DFT results

compound	symmetry	functional	remark	heat of formation [eV atom⁻¹]	observed
orthorhombic In₄IrLa₂Pd	Amm2	r2SCAN+SOC	doubtful: it includes the strain energy of another functional's geometry	-0.73	-
tetragonal AsTi₂	I4/mmm	r2SCAN	-	-0.95	-
KAg2PS4	I-42m	PET-OMat-S+D3(BJ) (machine-learned potential)	-	-0.58	-
orthorhombic B₄MoV	Immm	PBEsol	-	-0.57	-
tetragonal Bi₂KMg₂Rb	P4mm	LDA	-	-0.57	-
orthorhombic Al₂BaO₄	Ama2	r2SCAN	-	-3.33	Al2BaO4 (hexagonal, P63): formation enthalpy = -2324.2 kJ/mol (298 K)
monoclinic GaN₃Sc₂	C2/m	BEEF-vdW	-	-1.21	-
LiPS	P21/m	SCAN	-	-0.76	-
Zr2GaP	R-3m	HSE06	-	-1.05	-
rhombohedral Pb₄SSe₃	R3̄m	PBEsol	-	-0.54	-
tetragonal CaGaPt₂Si	I4mm	HSE06	-	-0.95	-
Zr2Mo2C3	R-3m	HSE06	-	-0.59	-
monoclinic BrClH₂K₄O₂	Pm	SevenNet-l3i5 (machine-learned potential)	-	-1.57	-
cubic PdScSn	F4̄3m	MACE-MPA-0 (machine-learned potential)	-	-0.84	-
orthorhombic Ni₂Sc₂Si	Immm	HSE06	doubtful: it includes the strain energy of another functional's geometry	-0.75	-
orthorhombic CdHgSe₂	Pmc2₁	LDA	doubtful: it includes the strain energy of another functional's geometry	-0.36	-
BaNb2O6	Pbam	BLYP	doubtful: it includes the strain energy of another functional's geometry	-2.89	-
BaNi3Li2	P6/mmm	HSE06	-	0.10	-
trigonal AsGaInN	P3m1	PBEsol	-	0.08	-
monoclinic Al₂Ga₂SeTe₅	Cm	r2SCAN+D4	doubtful: it includes the strain energy of another functional's geometry	-0.48	-
InGa4Al2As7	R3m	PBEsol	-	-0.32	-
cubic MoNi₂	Fd3̄m	HSE06	doubtful: a missing or small moment may come from starting with too little spin, or none	0.20	-
tetragonal Ga₂SbSe₄	I4/m	HSE06	-	-0.41	-
Sr2Ag2Se3	C2/m	r2SCAN	-	-1.37	-
orthorhombic AgSbSe₃	Cmcm	r2SCAN+D4+SOC	doubtful: it includes the strain energy of another functional's geometry	-0.07	-
orthorhombic CuInSTe	I2₁2₁2₁	LAK	doubtful: it includes the strain energy of another functional's geometry	-0.53	-
tetragonal C₂YZr	P4/mmm	r2SCAN	-	-0.55	-
rhombohedral CGaLaO	R3̄m	HSE06	-	-1.24	-
tetragonal Ru₃Zr₅	P4/mmm	MACE-MPA-0 (machine-learned potential)	-	-0.47	-
Hf4AlB2Te	P-6m2	LDA	doubtful: it includes the strain energy of another functional's geometry	-0.57	-
WMo5Pt2	P-4m2	rSCAN	doubtful: it includes the strain energy of another functional's geometry	-0.08	-
Zr5Zn	P4/mmm	LDA	doubtful: it includes the strain energy of another functional's geometry	-0.05	-